DFT results

formula, symmetry, case, functional, remark, result
CrB-type ScSi, "Cmcm, No. 63", reaction: uptake_O2, "the RPA on a reaction (on r2SCAN's orbitals, with some energies from r2SCAN)", with the correction of another form of a product, exothermicity of O2 uptake (RPA) 10.79 eV per molecule
(010) Ba3InO surface, "Imma, No. 74", -, r2SCAN, -, "r2SCAN E_ads(N2, molecular) -1.10 eV"
(100) Pd5S2 surface, "C2/c, No. 15", -, RPBE, -, work function Φ 5.0 eV
Li7O2F3, "I4/mmm, No. 139", -, HSE06, -, calculated minimum direct band gap 7.18 eV
RbMgAlH6, "P3m1, No. 156", -, r2SCANh, -, formation energy -0.2 eV/atom
Be3TeSe2, "I-4m2, No. 119", -, r2SCAN+rVV10, -, formation energy -0.7 eV/atom
Ba10La2Cu3O6N6, "Immm, No. 71", -, r2SCAN, -, bulk modulus B0 75 GPa
(011) SrNiO2 surface, "P212121, No. 19", spin-restricted, r2SCAN, -, surface formation energy 0.8 J m-2
Zn6Ga10Ge9N26, "P3, No. 143", -, r2SCAN, -, modulus of rigidity 104 GPa; Young's modulus E 262 GPa
(20-23) α-MnTe surface, "P63/mmc, No. 194", -, r2SCAN, -, surface formation energy 0.4 J m-2
Zn4Be3Ge3O12S, "P-43n, No. 218", -, r2SCAN, -, modulus of rigidity 51 GPa; Young's modulus E 136 GPa
BaNdAlO4, "P212121, No. 19", -, HSE06, 4f levels left out, calculated VBM–CBM gap 5.9 eV
(001) RbCaAs surface, "P4/nmm, No. 129", -, "HSE06, as a correction to r2SCAN+rVV10", -, ionisation potential at the HSE06 level 2.73 eV; HSE06 electron affinity of the most stable surface 0.40 eV
Tl2Ba5Mn5(SO4)12, "P1, No. 1", -, r2SCAN+U, -, formation energy -2.0 eV/atom
L21 ScCu2Al, -, elements: metals, r2SCAN, -, lowest antisite pair formation energy 1.24 eV
BS, P-3c1, -, HSE06, -, calculated minimum direct band gap 3.47 eV